Ti₄HfRuC₂N₄ in C2 by DFT (r2SCAN) → mean Hf–neighbor distance (6 nearest neighbors) 2.199 Å, mean Ru–neighbor distance (6 nearest neighbors) 2.194 Å
(010) Ge₅STe₄ surface in Cm, film thickness 6.2 Å by DFT (PBE) → γ_surf 0.31 J m⁻²
CdMg₂ZnS₃Se in Cm by DFT (r2SCAN) → V/N 23.3 Å3/atom
NaGaSiGeO₆ in C2 by DFT (PBEsol) → V/N 11.0 Å3/atom